DFT results

Q: What does optB88-vdW//rev-vdW-DF2 give for surface reaction CHNH* → CH* + NH* over Al-terminated D0_23-ZrAl₃(110) (remark: not checked against measurements)?
A: The reaction energy with each species adsorbed separately is -1.07 eV.

Q: What does optB88-vdW//rev-vdW-DF2 give for the conversion of surface-bound CH₃CH₂I to surface-bound CH₃CHI and one H adatom on Ir(111) with acac preadsorbed at an areal density of 3.1 nm⁻² (1.61 nm² cell, acac: acetylacetonate) (remark: not checked against measurements; the layer rearranges into a higher form than its reference, and a lower one may exist; the layer rearranges into a lower form than its reference; the layer has a lower arrangement that the search missed; the search may have missed a lower arrangement of the layer)?
A: The reaction energy with each species adsorbed separately is 0.97 eV.

Task: estimate the r²SCAN+rVV10//rev-vdW-DF2 result for SiHF₂* → SiHF* + F* on Pt(111) (remark: not checked against measurements).
Answer: reaction energy with each species adsorbed separately 1.44 eV

Task: estimate the RPBE//rev-vdW-DF2 result for the reaction H2* → 2 H* on Ru(0001) precovered with 3.1 Me-amd per nm² (1.59 nm² cell, Me-amd: N,N'-dimethylacetamidinate) (remark: not checked against measurements; an adsorbed state may be short-lived).
Answer: reaction energy with each species adsorbed separately -0.80 eV

Task: estimate the HSE06-D3(BJ)//r²SCAN+rVV10 result for the etch step *AlF2 + *O + HF(g) + HF(g) → *AlF2-F + *O-H + HF(g) (HF splitting its H-F bond over AlF2 and O, with a second HF as the proton's relay) on amorphous Al2O3 with 7.2 F per nm² (at a site with one Al that starts bonded to F at 1.65, F at 1.72, O at 1.79 and O at 1.82 Å, 1.11 nm² cell) (remark: not checked against measurements; one patch of a glass that a learned potential made; one site of one small amorphous model; other bonds change too; the surface is metastable, as it has a lower form).
Answer: E(separated products) − E(separated reactants) at the best site found -1.95 eV

Task: estimate the r²SCAN+rVV10//rev-vdW-DF2 result for the reaction Al(N(CH3)2)(iPr-amd)* → Al(iPr-amd)* + N(CH3)2* on Al-terminated Ni2Al3(10-11) (iPr-amd: N,N'-diisopropylacetamidinate) (remark: this method puts whole depositions too far uphill).
Answer: reaction energy with each species adsorbed separately 0.01 eV

Q: What does r²SCAN on r²SCAN+rVV10 geometries give for the reaction Si-O + H2 → Si-H + H-O of one molecule with one Si-O bond in amorphous Zn2SiO4 (at one 1.6 Å bond picked for a low transition state, with the attacked Si bonded to 4 O, and the leaving O to 1 Si and 1 Zn at an angle of 109° to the bond) (remark: the same calculation in r2SCAN+rVV10 missed its lab check on reaction energies; a learned potential made the glass; other bonds change too; the search is unsure in glasses with a metal; reducing the cations instead may be far more favourable)?
A: The ΔEr with respect to the isolated gas molecule and the empty glass host (exothermic if < 0) is 0.56 eV.

Task: estimate the r²SCAN+rVV10//rev-vdW-DF2 result for CH₂CCH* → CHCCH* + H* on Rh(100) (remark: not checked against measurements).
Answer: reaction energy with each species adsorbed separately 0.14 eV